According to DFT (r2SCAN), IrNi5 (C2/m) has a total magnetic moment per atom of 0.79 μ_B/atom.
According to r2SCAN+D3(BJ), VMoS2Se2 (R3m) (-1.6% biaxial strain parallel to (0001)) has a cell volume per atom of 18.5 Å³/atom.
According to PET-MAD-S 1.6 (machine-learned potential), Li3Sn (Fm-3m) has a Voigt–Reuss–Hill shear modulus of 16.63 GPa, a polycrystalline Young's modulus (Hill) of 42.03 GPa, an elastic constant C11 of 36.52 GPa, an elastic constant C12 of 26.17 GPa, an elastic constant C44 of 34.39 GPa and an isotropic Poisson ratio (VRH) of 0.264.
At the rSCAN level, Ag3BiSe4 (P-43m) shows an electronic DOS in a window of about ±0.2 eV centered on the Fermi energy of 0.560 states/eV per atom.
According to vdW-DF-cx, InPbGaF6 (P312) (lattice fixed to that of InCdGaF6) has a computed minimum vertical band gap of 3.194 eV.
At the DFT (r2SCAN) level, LaCoSn (P4/nmm) (remark: doubtful) shows an elastic constant C44 of 19.91 GPa, an orbital moment of the most magnetic element of 0.086 μ_B and an isotropic Poisson ratio (VRH) of 0.259.
According to DFT (r2SCAN), Ga4SbAs3 (P63mc) has a Voigt–Reuss–Hill shear modulus of 42.80 GPa, a polycrystalline Young's modulus (Hill) of 105.8 GPa, an elastic constant C11 of 128.5 GPa, an elastic constant C12 of 42.06 GPa and an elastic constant C13 of 26.55 GPa.
At the hybrid DFT (HSE06) level, HfZrInAl (P4mm) shows a computed bandgap energy of 0.00 eV.
According to DFT (r2SCAN), Cd3PbS3Se (P4/mmm) has a R at 589 nm of 35.21 %, a RI at 193 nm of 1.402 and a k (193 nm) of 1.710.
According to DFT (r2SCAN), TiPo (P63/mmc) (remark: without LO-TO splitting) has a maximum zone-center phonon frequency (no LO-TO splitting) of 212 1/cm.
According to PET-OMat-S (machine-learned potential), MgHg2SSe2 (P3m1) has a formation energy per atom of -0.41 eV/atom.
At the GAM level, Nb2Fe3Co (P63/mmc) (pressure: 12 GPa) (remark: doubtful) shows a cell volume per atom of 13.0 Å³/atom.
According to hybrid DFT (HSE06), Ag3BiO4 (P1) (remark: doubtful: it includes the strain energy of another functional's geometry) has a formation energy per atom of -0.15 eV/atom.
According to DFT (PBEsol), Rb3KCa2Pb2 (Pm) (+1% biaxial strain parallel to (100)) has a computed bandgap energy of 0.00 eV.
At the DFT (LDA) level, CBr3F (Pnma) (pressure: 6 GPa) shows a harmonic average of the effective mass of holes over crystal directions of 1.108 m_0.
At the GFN1-xTB (tight binding) level, GaAl3P3Bi (R3m) shows a lowest optical phonon frequency at Γ (imaginary shown as negative) of 60.19 1/cm.
According to MACE-MPA-0+D3(BJ) (machine-learned potential), SnGeBi4Te8 (Cm) (+3% uniaxial strain parallel to [010]) has a cell volume per atom of 32.8 Å³/atom.
According to DFT (r2SCAN), In2Ga3P4Sb (Cm) (+1.2% uniaxial strain along [010]) has a distance from phosphorus to the furthest atom in its first coordination sphere of 2.565 Å and an average transverse strain of -0.289 %.
According to rigid-ion Morse (force field), Mg7MnO8 (P4/mmm) has a lowest optical phonon frequency at Γ (imaginary shown as negative) of 159.0 1/cm.
According to SCAN+rVV10, Ga2Al3As5 (Cm) has a harmonic average of the effective mass of holes over crystal directions of 0.197 m_0.
According to r2SCAN+rVV10, VSn2Se6 (P-31m) (remark: not the ground state; doubtful) has an electronic DOS in a window of about ±0.2 eV centered on the Fermi energy of 0.404 states/eV per atom.
At the DFT (r2SCAN) level, Rh2CoBi (I4/mmm) shows a formation energy per atom of 0.06 eV/atom.
At the BEEF-vdW level, Ru7Al2 (P-3m1) (on the lattice of Fe7Al2) shows an electronic DOS in a window of about ±0.2 eV centered on the Fermi energy of 0.747 states/eV per atom, a near-EF spin polarization of -13.54 % and a largest local spin magnetic moment μ_spin of 0.756 μ_B.
According to DFT (r2SCAN), CdHg3Zn4Se8 (P3m1) (+1.6% biaxial strain parallel to (10-10)) (remark: doubtful: the gap is so narrow that the bands may be crossed or inverted) has a computed bandgap energy of 0.10 eV.